We ran HSE06 on r2SCAN geometries on an O atom (bonded to 1 Ga and 2 Zn; 1.67 Å from the defect) at interstitial H (charge -1; as a hydroxyl; nearest metals Zn at 2.4 Å, In at 2.6 Å, Zn at 2.6 Å, In at 2.7 Å and Zn at 2.9 Å) in amorphous In-Ga-Zn oxide (In:Ga:Zn = 5:1:3) (remark: such values missed their lab check; a learned potential made the glass; it may ionize in a larger cell; metals trap two of the electrons, and in HSE06 such forms are almost never as stable as charge +1; includes a lasting rearrangement of the glass) and found that its C_Q (e²qQ/h) of ¹⁷O is 3.90 MHz.

When the H interstitial at the interface of coherently strained Si<sub>0.5</sub>Ge<sub>0.5</sub> on Si(001) (6.8 Å into the Si from interface 1, bonded to 2 Si at charge +1, bonded to 1 Si at charge -1) is calculated with TASK (remark: one site in one model; the same calculation in HSE06 missed its lab check), the effective correlation energy U_eff at charge state 0 is -0.16 eV.

We ran RPBE//r2SCAN+rVV10 on the reaction SiHCl3(g) → SiHCl2* + Cl* (dissociative adsorption; the two halves go to the two atoms of one dimer) at whichever two nearby dimer atoms give the lowest path (bare Si and bare Si) on bare Si(001)-2×1 in a supercell containing four dimers (1.18 nm² cell) (remark: r2SCAN+rVV10 missed its lab check on barriers) and found that its activation barrier from the adsorbed state is 0.23 eV, its transition-state energy relative to the separated reactants is 0.38 eV, its E<sub>a</sub>,rev is 1.90 eV and its maximum uphill energy along the reaction pathway, from any state to any later one is 0.38 eV.

When the reaction [CuF(H<sub>2</sub>O)<sub>5</sub>]⁺ ⇌ [CuF(OH)(H<sub>2</sub>O)<sub>3</sub>] + H<sub>2</sub>O + H⁺ in aqueous solution is calculated with PBE0-D3(BJ)/SMD//B3LYP-D4 with 12 explicit outer waters (remark: the same calculation in ωB97M-V/SMD missed its lab check; the method's mean absolute error on like measurements is 2.2 log units), the pK_a at 25 °C is 4.9.

We ran r2SCAN+rVV10 on thiophene adsorbed on amorphous Al<sub>2</sub>O<sub>3</sub> with 7.2 OH/nm² (1.11 nm² cell) (remark: includes a surface proton's move; one patch of a glass that a learned potential made; the slab has a lower form) and found that its shortest distance from the molecule's C to the surface's H is 2.24 Å and its total Bader charge of the adsorbed molecule is 0.03 e.

When SiH<sub>4</sub> on rutile TiO<sub>2</sub>(110) with a fluorinated surface of 5.2 terminal and 5.2 bridging F per nm² (coverage 0.87 per nm², reacted: split into SiH2F2 (with F2 from the surface, unbound) and H2 (unbound), 2 Si-H bonds opened and 1 H-H bond formed) is calculated with RPBE-D3//r2SCAN+rVV10 (remark: not checked against measurements; electrons probably enter the slab's conduction band, so it's sensitive to the cell and method; depends on the slab's thickness; the surface is metastable, as it has a lower form; other products may be lower), the reactive chemisorption energy, gas-phase reference (negative = exothermic) is -2.35 eV.

We ran HSE06 (partly with r2SCAN force constants) + T-matrix and Boltzmann transport on La<sub>Ga</sub> in monoclinic gallium sesquioxide (octahedral Ga site, neutral, 1e20 defects/cm³) (remark: the same calculation in r2SCAN missed its lab check) and found that its ⟨τ<sub>ph</sub>-def⁻¹⟩ at 1.5 THz (mass difference only) is 0.54 ns⁻¹, its ⟨τ<sub>ph</sub>-def⁻¹⟩ at 2 THz (mass difference only) is 2.6 ns⁻¹, its ⟨τ<sub>ph</sub>-def⁻¹⟩ at 3 THz (mass difference only) is 32 ns⁻¹, its ⟨τ<sub>ph</sub>-def⁻¹⟩ at 4 THz (mass difference only) is 42 ns⁻¹ and its ⟨τ<sub>ph</sub>-def⁻¹⟩ at 6 THz (mass difference only) is 20 ns⁻¹.

When an isolated Li⁰–Zr⁰ atom pair (lowest electronic state found, classical scattering by the repulsive part of the potential, by centre-of-mass energy) is calculated with scalar-relativistic LDA (remark: not checked against measurements), the σ<sub>m</sub> at 100 eV is 2.01 Å², the σ<sub>m</sub> at 300 eV is 1.02 Å², the σ<sub>m</sub> at 1000 eV is 0.432 Å² and the σ<sub>m</sub> at 3000 eV is 0.159 Å².

When Fe<sub>i</sub> in zinc-blende Ge<sub>0.5</sub>Si<sub>0.5</sub> in F-43m, No. 216 (ordered model, neutral, 2 unpaired electrons, 1e20 defects/cm³) is calculated with HSE06 (partly with r2SCAN force constants) + T-matrix and Boltzmann transport (remark: the same calculation in r2SCAN missed its lab check; leaves out scattering by the defect's spin or reorientation; from a small supercell, whose images affect the defect strongly; the real, disordered material conducts heat much less well), the lattice thermal conductivity reduction at 300 K is 44 % and the excess thermal resistivity at 300 K is 5.9 m K/kW.

We ran DFT (r2SCAN) on erbium-doped tetragonal Hf<sub>0.5</sub>Zr<sub>0.5</sub>O<sub>2</sub> (space group P42/nmc) with Er on 6.25% of its cation sites and compensating vacancies on 1.56% of its O sites (clamped to the polar phase's (111) plane at 0% biaxial strain, in its own lowest orientation, one quasi-random Hf15Zr15Er2O63 cell) (remark: not checked against measurements) and found that its ε<sub>∞</sub> (mean) is 4.84.

When a zero-bias junction of w-AlN(0001) with Co-terminated CoAl(001) on both sides (8 cation planes thick, CsCl-type CoAl strained to fit the film, abrupt single-domain model, planes counted from the interface that the polarization points away from) is calculated with r2SCAN+rVV10 (remark: not checked against measurements), the mean cation Bader charge q<sub>Bader</sub> in cation plane 1 is 2.40 e, the mean cation Bader charge q<sub>Bader</sub> in cation plane 2 is 2.40 e, the mean cation Bader charge q<sub>Bader</sub> in cation plane 3 is 2.40 e, the mean cation Bader charge q<sub>Bader</sub> in cation plane 4 is 2.40 e, the mean cation Bader charge q<sub>Bader</sub> in cation plane 5 is 2.40 e and the mean cation Bader charge q<sub>Bader</sub> in cation plane 6 is 2.40 e.

We ran hybrid DFT (HSE06) on an O vacancy with added H near the interface of amorphous SiO2 on amorphous InGaZnO4 (model 2) (3.2 Å into the amorphous InGaZnO4 from interface 1) (remark: one site in one model; one charge is only metastable; the glass itself may hold the carrier; the passivant doesn't stay bonded at the defect; includes a wider rearrangement of the stack; an unsure charge correction; this method missed its lab check) and found that its defect level (+3/+1) above E<sub>V</sub> of a-InGaZnO<sub>4</sub> is 2.68 eV.

When tellurium atom replacing sulfur in a free-standing 1T-SnS<sub>2</sub> monolayer is calculated with r2SCAN+rVV10 (remark: one charge is never the lowest in HSE06 (negative U); such values missed their lab check), the (2+/+) CTL above the VBM is -0.08 eV, the (2+/+) CTL below the CBM is 2.04 eV, the (+2/+1) charge transition level relative to the vacuum level is -7.20 eV, the (+/0) CTL above the VBM is 0.01 eV, the donor ionization energy (+/0) is 1.94 eV and the (+1/0) charge transition level relative to the vacuum level is -7.10 eV.

When the reaction Hf* + 4 Hacac(g) → Hf vacancy holding 4 H + Hf(acac)4(g) at a top Hf atom (originally bonded to 5 O) on clean amorphous HfO<sub>2</sub> surface (1.19 nm² cell) is calculated with HSE06-D3(BJ)//r2SCAN+rVV10 (remark: r2SCAN+rVV10 missed its lab check on which materials etch; one patch of a glass that a learned potential made), the total reaction energy per atom removed is -3.55 eV.

We ran DD-PBE0 on an interstitial O2 molecule in amorphous In-Ga-Zn oxide (In:Ga:Zn = 1:2:1) (at a site beside a void where it rests at charge 0 as a triplet O2 molecule, with O bonded to no metal, and O bonded to Zn at 2.46 Å) (remark: a learned potential made the glass; not checked against measurements, and a related check on crystals missed; one site in one model) and found that its U_eff is -0.06 eV.

We ran r2SCAN+rVV10 with HSE06 band edges on I<sub>S</sub> in 2H-tungsten(IV) sulfide in P6<sub>3</sub>/mmc, No. 194 (with the pure elements as reservoirs) (remark: not converged with the cell's size; not checked against measurements) and found that its midgap formation energy is 2.73 eV and its equilibrium charge state for a mid-gap Fermi level is 1 e.

When the aqueous cleavage of the Sn-O bond of Sn(OH)3-OIn(OH)2(H2O) (a cluster model of an oxide of In, Ga, Zn or Sn, such as IGZO or ITO) by F⁻ (3 further explicit waters, etchant at 1 mol/L, a path on which the metal first binds the new group) is calculated with LC-ωPBE-D3(BJ)/SMD//B3LYP-D4 (remark: this method missed its lab check; includes the metal's uptake of water; the metal may hold too few waters; forms with a further bridge, which can be much lower, were left out), the Gibbs free energy of the reactant complex relative to the separated reactants at 25 °C is -42.3 kJ mol⁻¹, the ΔG‡(TS1) vs. separated reactants (Sn–F formation, 25 °C) is -20.4 kJ mol⁻¹, the Gibbs free energy of the intermediate (bond intact, new non-water ligand on the metal) relative to the separated reactants at 25 °C is -79.2 kJ mol⁻¹, the ΔG‡(TS2) with respect to the separated reactants for Sn–O bond scission at 25 °C is -40.0 kJ mol⁻¹ and the Gibbs free energy change from the separated reactants to the product complex at 25 °C is -45.5 kJ mol⁻¹.

We ran HSE06 + transition-state theory with a kT/h prefactor on intact Hf–O bond near the amorphous HfO<sub>2</sub>/amorphous In<sub>2</sub>O<sub>3</sub> interface (2.0 Å into the amorphous HfO2 from interface 1, total charge 0, reaction: Hf-O + H2 → Hf-H + H-O) (remark: one path at one site in one model; an end point may not be fully relaxed; more than one step, with one saddle converged; not checked against measurements) and found that its log10 of the forward rate constant (s⁻¹) from the ZPE-corrected barrier at 125 °C is -2.2 and its log10 of the forward rate constant (s⁻¹) from the ZPE-corrected barrier at 400 °C is 4.2.

When a nearest-neighbor C<sub>O</sub>–C<sub>O</sub> pair in m-zirconium(IV) oxide (charge +2, on the O site with 3 Zr at 2.05 to 2.16 Å, atom: C with 1 C at 1.25 Å and 3 Zr at 2.36 to 2.75 Å, part of the defect) is calculated with r2SCAN ΔSCF (remark: such values missed their lab check), the initial-state contribution to the C 1s core-level shift relative to interstitial C in charge state +4 is -6.99 eV.

When gaseous CFCl2 (name: dichlorofluoromethyl radical) is calculated with ωB97M-V//ωB97X-D3(BJ) (remark: not checked against measurements), the IP_vert is 9.11 eV, the vertical electron affinity is 0.69 eV and the vertical electron detachment energy of the anion is 3.35 eV.

We ran ωB97M-V/C-PCM//B3LYP-D4 with no outer waters and a literature proton hydration energy on the H⁺-consuming complexation of aqueous [Hf(OH)<sub>4</sub>(H<sub>2</sub>O)<sub>2</sub>] by H<sub>2</sub>PO<sub>2</sub>⁻ yielding [Hf(H<sub>2</sub>PO<sub>2</sub>)(OH)<sub>3</sub>(H<sub>2</sub>O)<sub>2</sub>] and H<sub>2</sub>O (ligand, in any protonation state: hypophosphite) (remark: not checked against measurements, and ωB97M-V/SMD's mean absolute error on binding constants is 8.1 log units) and found that its decimal logarithm of the equilibrium constant K at 25 °C is 13.7.

We ran harmonic transition-state theory on RPBE//rev-vdW-DF2 on the reaction CH3C(O)CHC(CH2)O* → CH3C(CH)O* + CH2CO* on Cu(111) and found that its log10 of the forward rate coefficient in s⁻¹ at 200 °C is 4.5, its log10 of the forward rate coefficient in s⁻¹ at 300 °C is 6.2, its log10 of the forward rate coefficient in s⁻¹ at 400 °C is 7.5 and its log₁₀(k_−1/s⁻¹), reverse step, per site with θ = 1 for each reacting adsorbate, T = 300 °C is 8.9.

When 1/2[1-10](111) slip in Ge (germanium) in Fd-3m, No. 227 (in the shuffle set, with 10×10²⁰ free holes per cm³) is calculated with PBEsol on r2SCAN geometries (remark: not checked against measurements), the unstable stacking energy, atoms relaxed laterally as well as along the fault normal is 1155 mJ/m².

When one added water molecule (whole or as two hydroxyls) in amorphous In-Ga-Zn oxide (In:Ga:Zn = 1:1:2) (at a site beside a void where it rests at charge 0 as two hydroxyls, with O bonded to Ga at 1.91 Å, In at 2.13 Å, and O bonded to Zn at 1.98 Å, In at 2.21 Å) is calculated with hybrid DFT (HSE06) (remark: a learned potential made the glass; not checked against measurements, and a related check on crystals missed; one site in one model; includes a lasting rearrangement of the glass), the ΔE(molecule → 2 OH) is -0.27 eV.